Computed values

crystal, space group, functional, remark, result
orthorhombic Sr2MgCrN4, Pmmn, r²SCAN + spin-orbit coupling, "The undoped crystal's own electrons and holes change the coefficient by 10 μV/K or more up to 10¹⁸ per cm³ at 900 K, and the second set's often at heavier doping and lower temperature too. Those values hang on the gap, and on giving electrons and holes the same relaxation time. r2SCAN usually makes a gap too narrow. HSE06 gives these bands a gap of 1.97 eV", equilibrium electron-hole pair density of the undoped crystal at 600 K 2.5e+15 cm⁻³; equilibrium electron-hole pair density of the undoped crystal at 900 K 2.3e+17 cm⁻³
orthorhombic Ba3ThSe7, Imm2, HSE06 + spin-orbit coupling, -, undoped Seebeck coefficient at 900 K in the density-of-states scattering model -996 μV/K